First-principles data

Lu4Sc4OsIr7 [P-43m] by PBEsol => shear modulus 73 GPa, Young's modulus 192 GPa
Zr2CN [R-3m] by r2SCAN => shear modulus 180 GPa, Young's modulus 435 GPa
Li2Mn2OF6 [P-1] by r²SCAN+U => shear modulus 28 GPa, Young's modulus 72 GPa
Tl2RuO4 [Pnma] by r²SCAN+U => shear modulus 7 GPa, Young's modulus 19 GPa